## V-Mo compound V3Mo2 in R-3m, under uniaxial strain of +3% in the [11-20] direction
GGA-PBEsol results
electronic DOS in a window of about ±0.2 eV centered on the Fermi energy: 0.938 states/eV per atom
E_strain: 5.201 meV per atom
stress along the uniaxial loading direction (positive for tension): 3.594 GPa

## Au-Ni compound Au7Ni2 in P-31m, -1.5% strain along [1-100], no Poisson relaxation
GGA-PBEsol results
electronic DOS in a window of about ±0.2 eV centered on the Fermi energy: 0.598 states/eV per atom
E_strain: 2.719 meV per atom
stress along the uniaxial loading direction (positive for tension): -3.803 GPa

## Hf-Sn compound HfSn2 in Cmcm, shear strain of +1.5% between the [001] and [010] directions
GGA-PBEsol results
electronic DOS in a window of about ±0.2 eV centered on the Fermi energy: 0.366 states/eV per atom
E_strain: 0.755 meV per atom
shear stress: 0.714 GPa

## titanium chromium nitride Ti2CrN3 in I4/mmm, (001) plane strained biaxially by -0.75%
DFT-LDA results
electronic DOS in a window of about ±0.2 eV centered on the Fermi energy: 0.421 states/eV per atom
spin polarization P close to the Fermi level: 6.81 %
largest atomic spin magnetic moment: 1.714 μB
E_strain: 2.955 meV per atom
⟨σ∥⟩ (tension positive): -5.744 GPa

## V-Cd compound VCd3 in Pm-3m
r²SCAN+SOC results
electronic DOS in a window of about ±0.2 eV centered on the Fermi energy: 0.676 states/eV per atom
largest atomic spin magnetic moment: 2.709 μB
maximum on-site orbital magnetic moment (absolute value): 0.073 μB

## Ti-Ag-Au compound Ti6AgAu in Pm-3
r²SCAN results
electronic DOS in a window of about ±0.2 eV centered on the Fermi energy: 0.988 states/eV per atom

## Mn-Co-Ni compound MnCo2Ni in I-4m2, with the lattice vectors of WCo2Ni
r²SCAN results
electronic DOS in a window of about ±0.2 eV centered on the Fermi energy: 0.804 states/eV per atom
average vF: 3.117 10⁵ m/s
spin polarization P close to the Fermi level: -62.80 %
largest atomic spin magnetic moment: 3.567 μB

## barium palladium silicide BaPd2Si in P6_3/mmc, with the lattice vectors of BaCu2Si
GGA-PBEsol results
electronic DOS in a window of about ±0.2 eV centered on the Fermi energy: 0.599 states/eV per atom

## zirconium vanadium sulfide ZrVS4 in P-3m1
MS-B86bl results
electronic DOS in a window of about ±0.2 eV centered on the Fermi energy: 0.337 states/eV per atom
spin polarization P close to the Fermi level: 91.34 %
largest atomic spin magnetic moment: 1.327 μB

## Ir-Rh-Fe-Pt compound IrRh2Fe3Pt2 in Fmmm
DFT-LDA results
electronic DOS in a window of about ±0.2 eV centered on the Fermi energy: 0.925 states/eV per atom
spin polarization P close to the Fermi level: 6.40 %
largest atomic spin magnetic moment: 2.908 μB

## UFeAs2 in P4/nmm, +2% uniaxial strain along [100]
GGA-PBEsol results
electronic DOS in a window of about ±0.2 eV centered on the Fermi energy: 1.480 states/eV per atom
spin polarization P close to the Fermi level: 19.64 %
E_strain: 3.336 meV per atom
stress along the uniaxial loading direction (positive for tension): 3.238 GPa

## Mn-Sn compound MnSn2 in I4/mmm
r²SCAN results
remark: not the ground state
electronic DOS in a window of about ±0.2 eV centered on the Fermi energy: 0.589 states/eV per atom
average vF: 6.913 10⁵ m/s
spin polarization P close to the Fermi level: -30.07 %
single-crystal elastic constant C11: 72.71 GPa
single-crystal elastic constant C12: 28.95 GPa
single-crystal elastic constant C13: 36.57 GPa

## ruthenium germanide Ru5Ge in Cmmm, shear strain of +3% between the [001] and [100] directions
r²SCAN results
electronic DOS in a window of about ±0.2 eV centered on the Fermi energy: 1.044 states/eV per atom
E_strain: 7.674 meV per atom
shear stress: 5.881 GPa

## MnFe4PdCo2 in Pmmm
r²SCAN results
electronic DOS in a window of about ±0.2 eV centered on the Fermi energy: 0.565 states/eV per atom
spin polarization P close to the Fermi level: -51.28 %
largest atomic spin magnetic moment: 3.053 μB

## Sc2TaCo in Imm2, +1% biaxial strain in the (010) plane
r²SCAN-L results
electronic DOS in a window of about ±0.2 eV centered on the Fermi energy: 0.825 states/eV per atom
average vF: 2.733 10⁵ m/s

## Rh-Ag compound Rh5Ag3 in Pmm2
OFR2 results
electronic DOS in a window of about ±0.2 eV centered on the Fermi energy: 1.424 states/eV per atom